| Formula | Case | Functional | Remark | Result |
|---|---|---|---|---|
| am-InGaZnO₄ | O atom (bonded to 2 In, 1 Ga and 1 Zn; 3.42 Å from the defect) at interstitial H (charge -1; as H on metal; nearest metals In at 1.8 Å, In at 1.9 Å, Ga at 3.1 Å, Ga at 3.2 Å and Zn at 3.4 Å) | r²SCAN | such values missed their lab check; a learned potential made the glass; usually not the lowest form at this charge; includes a lasting rearrangement of the glass | ¹⁷O quadrupole coupling constant (C_Q) -3.16 MHz; EFG asymmetry parameter η 0.15 |
| amorphous Ga-Zn-O with Ga:Zn = 1:1 | O atom (bonded to 3 Ga; 3.18 Å from the defect) at an O vacancy holding one H (charge +1; as H on metal; the missing O was bonded to 2 Ga and 1 Zn; nearest metals Zn at 1.9 Å, Ga at 2.1 Å, Ga at 2.2 Å, Ga at 3.2 Å and Zn at 3.2 Å) | HSE06 on r2SCAN geometries | such values missed their lab check; a learned potential made the glass | ¹⁷O quadrupole coupling constant (C_Q) 5.60 MHz |